DFT results

unsupported 6-cation-layer (100) slab cleaved from ferroelectric o-ZrO2 (Pca21), polarization along c, 1×2 supercell, unpassivated, 1 Hf on Zr sites per 51 Å², in the surface cation layer by PBEsol on r2SCAN+rVV10 geometries (remark: not checked against measurements; the doped film is only metastable) -> solution energy (taking up monoclinic HfO2 and giving off monoclinic ZrO2) 0.098 eV per Hf, doping-induced change in the vacuum level difference (dopant-side surface minus opposite surface) 0.04 eV